DFT results

When pivalic acid adsorbed on amorphous Al₂O₃ with 7.2 OH/nm² (1.11 nm² periodic slab model) is calculated with transition-state theory on r²SCAN+rVV10 (remark: not checked against measurements; includes a surface proton's move; one patch of a glass that a learned potential made; the slab has a lower form), the Arrhenius activation energy of molecular desorption (250 °C) is 1.55 eV, the log10 of the prefactor of molecular desorption in s⁻¹ (250 °C) is 18.6, the log10 of the rate constant of molecular desorption in s⁻¹ (150 °C) is 0.1, the log10 of the rate constant of molecular desorption in s⁻¹ (250 °C) is 3.6, the log10 of the rate constant of molecular desorption in s⁻¹ (350 °C) is 6.0 and the log10 of the rate constant of molecular desorption in s⁻¹ (450 °C) is 7.7.
We ran transition-state theory on rev-vdW-DF2//r²SCAN+rVV10 on Ge2H6 adsorbed on methylated amorphous SiO2 (a model of SiOCH), with 2.8 Si-CH3 and 1.4 OH per nm² (1.45 nm² cell) (remark: not checked against measurements; one patch of a glass that a learned potential made; the slab may have a lower form) and found that its Arrhenius activation energy of molecular desorption (250 °C) is 0.31 eV, its log10 of the rate constant of molecular desorption in s⁻¹ (150 °C) is 12.0 and its log10 of the rate constant of molecular desorption in s⁻¹ (250 °C) is 12.8.
We ran transition-state theory on ωB97M-V//r²SCAN+rVV10 on HfCl4 adsorbed on a full inhibitor layer of butyltrihydroxysilane (bound by Si(nBu)(OH)3 + NH2* → SiC4H11O3* + NH3; 3.4 per nm²) on amorphous Si3N4 with 4.3 NH2 and 4.3 NH per nm² (1.16 nm² cell) (remark: not checked against measurements; it binds more strongly between the inhibitors; one patch of a glass that a learned potential made; rates may be too high at low temperature; the slab has a lower form; with estimated vibrations) and found that its Arrhenius activation energy of molecular desorption (250 °C) is 1.37 eV, its log10 of the rate constant of molecular desorption in s⁻¹ (150 °C) is 2.5, its log10 of the rate constant of molecular desorption in s⁻¹ (250 °C) is 5.6 and its log10 of the rate constant of molecular desorption in s⁻¹ (350 °C) is 7.7.
When 2,2,6,6-tetramethyl-3,5-heptanedione (enol) adsorbed on bare W(110) surface (1.48 nm² periodic slab model) is calculated with transition-state theory on rev-vdW-DF2//r²SCAN+rVV10 (remark: this method missed its lab check on desorption), the Arrhenius activation energy of molecular desorption (250 °C) is 2.75 eV, the log10 of the rate constant of molecular desorption in s⁻¹ (150 °C) is -12.2, the log10 of the rate constant of molecular desorption in s⁻¹ (250 °C) is -5.9, the log10 of the rate constant of molecular desorption in s⁻¹ (350 °C) is -1.7 and the log10 of the rate constant of molecular desorption in s⁻¹ (450 °C) is 1.4.
We ran transition-state theory on rev-vdW-DF2//r²SCAN+rVV10 on triisobutylaluminium adsorbed on bare Mo(110) surface (1.54 nm² periodic slab model) (remark: this method missed its lab check on desorption) and found that its Arrhenius activation energy of molecular desorption (250 °C) is 2.64 eV, its log10 of the rate constant of molecular desorption in s⁻¹ (150 °C) is -10.7, its log10 of the rate constant of molecular desorption in s⁻¹ (250 °C) is -4.7, its log10 of the rate constant of molecular desorption in s⁻¹ (350 °C) is -0.6 and its log10 of the rate constant of molecular desorption in s⁻¹ (450 °C) is 2.3.
We ran transition-state theory on r²SCAN+rVV10 on bis(ethylcyclopentadienyl)ruthenium adsorbed on a full inhibitor layer of 2,2,6,6-tetramethyl-3,5-heptanedione (enol) (bound by Hthd → C11H19O2* + ½ H2; 1.3 per nm²) on bare Cu(111) surface (1.48 nm² periodic slab model) (remark: not checked against measurements; the inhibitors move aside, over an unknown barrier; with estimated vibrations) and found that its Arrhenius activation energy of molecular desorption (250 °C) is 0.65 eV, its log10 of the prefactor of molecular desorption in s⁻¹ (250 °C) is 18.2, its log10 of the rate constant of molecular desorption in s⁻¹ (150 °C) is 10.5, its log10 of the rate constant of molecular desorption in s⁻¹ (250 °C) is 12.0 and its log10 of the rate constant of molecular desorption in s⁻¹ (350 °C) is 13.0.
We ran transition-state theory on optB88-vdW//r²SCAN+rVV10 on RuO4 adsorbed on a full inhibitor layer of ethanol (bound by EtOH → C2H5O* + ½ H2; 6.7 per nm²) on bare TiN(100) slab (1.78 nm² periodic slab model) (remark: not checked against measurements; its electronic state is in doubt; the adsorbed precursor is ionized, so this holds only at about one per cell; with estimated vibrations) and found that its Arrhenius activation energy of molecular desorption (250 °C) is 0.99 eV, its log10 of the rate constant of molecular desorption in s⁻¹ (150 °C) is 3.6, its log10 of the rate constant of molecular desorption in s⁻¹ (250 °C) is 5.9 and its log10 of the rate constant of molecular desorption in s⁻¹ (350 °C) is 7.4.
We ran transition-state theory on rev-vdW-DF2//r²SCAN+rVV10 on HfCl4 adsorbed on a full inhibitor layer of benzaldehyde (bound by benzaldehyde → C7H5O* + ½ H2; 2.5 per nm²), less one molecule per cell, on bare Ru(0001) surface (1.57 nm² periodic slab model) (remark: not checked against measurements; with estimated vibrations) and found that its Arrhenius activation energy of molecular desorption (250 °C) is 1.22 eV, its log10 of the rate constant of molecular desorption in s⁻¹ (150 °C) is 3.0, its log10 of the rate constant of molecular desorption in s⁻¹ (250 °C) is 5.8 and its log10 of the rate constant of molecular desorption in s⁻¹ (350 °C) is 7.7.
When bis(ethylcyclopentadienyl)ruthenium adsorbed on a full inhibitor layer of butylphosphonic acid (bound by BuPO3H2 + OH* → PC4H10O3* + H2O; 1.4 per nm²), less one molecule per cell, on amorphous WO3 with 4.1 OH per nm² (a model of tungsten's native oxide) (1.46 nm² cell) is calculated with transition-state theory on HSE06-D3(BJ)//r²SCAN+rVV10 (remark: not checked against measurements; one patch of a glass that a learned potential made; with estimated vibrations), the Arrhenius activation energy of molecular desorption (250 °C) is 1.38 eV, the log10 of the rate constant of molecular desorption in s⁻¹ (150 °C) is 1.8, the log10 of the rate constant of molecular desorption in s⁻¹ (250 °C) is 5.0 and the log10 of the rate constant of molecular desorption in s⁻¹ (350 °C) is 7.1.
When N,N-dimethylaniline adsorbed on amorphous HfO2 with 6.7 OH per nm² (1.19 nm² cell) is calculated with transition-state theory on ωB97M-V//r²SCAN+rVV10 (remark: not checked against measurements; one patch of a glass that a learned potential made), the Arrhenius activation energy of molecular desorption (250 °C) is 1.27 eV, the log10 of the rate constant of molecular desorption in s⁻¹ (150 °C) is 3.6, the log10 of the rate constant of molecular desorption in s⁻¹ (250 °C) is 6.5, the log10 of the rate constant of molecular desorption in s⁻¹ (350 °C) is 8.5 and the log10 of the rate constant of molecular desorption in s⁻¹ (450 °C) is 9.8.
When MoO2Cl2 adsorbed on a full inhibitor layer of trimethoxy(propyl)silane (bound by Si(nPr)(OMe)3 + H* → SiC5H13O2* + CH4O; 2.0 per nm²) on amorphous TiO2 with 4.1 OH per nm² (1.46 nm² cell) is calculated with transition-state theory on ωB97M-V//r²SCAN+rVV10 (remark: not checked against measurements; one patch of a glass that a learned potential made; with estimated vibrations), the Arrhenius activation energy of molecular desorption (400 °C) is 1.35 eV, the log10 of the rate constant of molecular desorption in s⁻¹ (250 °C) is 4.8, the log10 of the rate constant of molecular desorption in s⁻¹ (400 °C) is 7.7 and the log10 of the rate constant of molecular desorption in s⁻¹ (550 °C) is 9.6.